Simulation summary

With DFT (r2SCAN), we obtain for a random alloy of Lu2TiSnO7 in Fd-3m a volume per atom of 12 Å3/atom.